{"formula": "Bi2ZnS4", "sg": "Fd-3m", "xc": "r²SCAN+rVV10", "mean Bader basin volume (Bi) [Å³]": 21.3, "mean Bader basin volume (Zn) [Å³]": 14.3, "mean Bader basin volume (S) [Å³]": 29.0}
{"formula": "EuSi₂", "sg": "P6/mmm", "xc": "r2SCAN meta-GGA", "mean Bader basin volume (Eu) [Å³]": 19.2, "mean Bader basin volume (Si) [Å³]": 20.9}
{"formula": "AlC₂HfTa₂", "sg": "P6₃/mmc", "xc": "r2SCAN meta-GGA", "mean Bader basin volume (Hf) [Å³]": 10.8, "mean Bader basin volume (Ta) [Å³]": 15.3, "mean Bader basin volume (Al) [Å³]": 16.8, "mean Bader basin volume (C) [Å³]": 12.0}
{"formula": "Ni3Pt4", "sg": "R3", "xc": "r2SCAN meta-GGA", "mean Bader basin volume (Ni) [Å³]": 10.3, "mean Bader basin volume (Pt) [Å³]": 16.1}
{"formula": "Au₅Zn", "sg": "P4/mmm", "xc": "r2SCAN meta-GGA", "mean Bader basin volume (Au) [Å³]": 18.1, "mean Bader basin volume (Zn) [Å³]": 11.0}
{"formula": "PRhTa", "sg": "Pnma", "xc": "r2SCAN meta-GGA", "mean Bader basin volume (Ta) [Å³]": 13.2, "mean Bader basin volume (Rh) [Å³]": 14.8, "mean Bader basin volume (P) [Å³]": 14.1}
{"formula": "O₃SrTi", "sg": "R3̄", "xc": "r2SCAN meta-GGA", "mean Bader basin volume (Sr) [Å³]": 16.3, "mean Bader basin volume (Ti) [Å³]": 7.2, "mean Bader basin volume (O) [Å³]": 14.2}
{"formula": "Np₂PuRb₃Te₆", "sg": "P3̄1m", "xc": "r²SCAN+rVV10", "mean Bader basin volume (Rb) [Å³]": 30.8, "mean Bader basin volume (Np) [Å³]": 24.1, "mean Bader basin volume (Pu) [Å³]": 23.7, "mean Bader basin volume (Te) [Å³]": 50.8}
{"formula": "C₄H₆N₂O₄S", "sg": "P1̄", "xc": "r²SCAN+rVV10", "mean Bader basin volume (C) [Å³]": 8.9, "mean Bader basin volume (H) [Å³]": 3.7, "mean Bader basin volume (O) [Å³]": 16.5, "mean Bader basin volume (N) [Å³]": 13.4, "mean Bader basin volume (S) [Å³]": 3.7}
{"formula": "Au₄Ga₃La₂Mg", "sg": "P4̄m2", "xc": "r2SCAN meta-GGA", "mean Bader basin volume (La) [Å³]": 22.9, "mean Bader basin volume (Mg) [Å³]": 6.5, "mean Bader basin volume (Au) [Å³]": 27.8, "mean Bader basin volume (Ga) [Å³]": 16.5}
{"formula": "AuCuSe₄Sn₂", "sg": "Fmm2", "xc": "r²SCAN+rVV10", "mean Bader basin volume (Cu) [Å³]": 13.4, "mean Bader basin volume (Au) [Å³]": 25.7, "mean Bader basin volume (Sn) [Å³]": 22.1, "mean Bader basin volume (Se) [Å³]": 28.2}
{"formula": "Pt6Cu5Si", "sg": "Immm", "xc": "r2SCAN meta-GGA", "mean Bader basin volume (Pt) [Å³]": 17.1, "mean Bader basin volume (Cu) [Å³]": 10.1, "mean Bader basin volume (Si) [Å³]": 8.1}
{"formula": "K₃S₃Zr", "sg": "C2/m", "xc": "r²SCAN+rVV10", "mean Bader basin volume (K) [Å³]": 23.0, "mean Bader basin volume (Zr) [Å³]": 18.5, "mean Bader basin volume (S) [Å³]": 41.1}
{"formula": "Ag₂Au₃", "sg": "P4/m", "xc": "r2SCAN meta-GGA", "mean Bader basin volume (Ag) [Å³]": 15.6, "mean Bader basin volume (Au) [Å³]": 18.6}
{"formula": "Br₂I₄Pb₃", "sg": "R3̄m", "xc": "r²SCAN+rVV10", "mean Bader basin volume (Pb) [Å³]": 26.4, "mean Bader basin volume (I) [Å³]": 49.2, "mean Bader basin volume (Br) [Å³]": 40.0}
{"formula": "IrLaSn₅", "sg": "P4/mmm", "xc": "r2SCAN meta-GGA", "mean Bader basin volume (La) [Å³]": 22.2, "mean Bader basin volume (Ir) [Å³]": 23.8, "mean Bader basin volume (Sn) [Å³]": 25.6}
{"formula": "CuFeLa₂O₆", "sg": "C2/m", "xc": "r²SCAN+U", "mean Bader basin volume (La) [Å³]": 17.4, "mean Bader basin volume (Cu) [Å³]": 7.5, "mean Bader basin volume (Fe) [Å³]": 6.9, "mean Bader basin volume (O) [Å³]": 11.5}
{"formula": "BrCrTe", "sg": "P3m1", "xc": "r²SCAN+rVV10", "mean Bader basin volume (Cr) [Å³]": 11.7, "mean Bader basin volume (Te) [Å³]": 36.3, "mean Bader basin volume (Br) [Å³]": 31.7}
{"formula": "GaSe₈Ti₄", "sg": "R3̄m", "xc": "r2SCAN meta-GGA", "mean Bader basin volume (Ga) [Å³]": 16.9, "mean Bader basin volume (Ti) [Å³]": 9.8, "mean Bader basin volume (Se) [Å³]": 30.5}
{"formula": "Y2Au2Ga3", "sg": "C2/m", "xc": "r2SCAN meta-GGA", "mean Bader basin volume (Y) [Å³]": 15.9, "mean Bader basin volume (Au) [Å³]": 26.4, "mean Bader basin volume (Ga) [Å³]": 18.2}
{"formula": "As₄Si₂Sr₃", "sg": "C2/c", "xc": "r²SCAN+rVV10", "mean Bader basin volume (Sr) [Å³]": 20.2, "mean Bader basin volume (Si) [Å³]": 14.9, "mean Bader basin volume (As) [Å³]": 37.6}
{"formula": "AcGeO₅Sc", "sg": "C2/c", "xc": "r2SCAN meta-GGA", "mean Bader basin volume (Sc) [Å³]": 8.5, "mean Bader basin volume (Ac) [Å³]": 21.4, "mean Bader basin volume (Ge) [Å³]": 8.0, "mean Bader basin volume (O) [Å³]": 14.9}
{"formula": "Cs₃O₃PS", "sg": "P2₁/m", "xc": "r2SCAN meta-GGA", "mean Bader basin volume (Cs) [Å³]": 35.3, "mean Bader basin volume (P) [Å³]": 4.4, "mean Bader basin volume (O) [Å³]": 17.7, "mean Bader basin volume (S) [Å³]": 35.4}
{"formula": "CaN₂Th", "sg": "I4₁/amd", "xc": "r2SCAN meta-GGA", "mean Bader basin volume (Ca) [Å³]": 12.7, "mean Bader basin volume (Th) [Å³]": 19.2, "mean Bader basin volume (N) [Å³]": 17.5}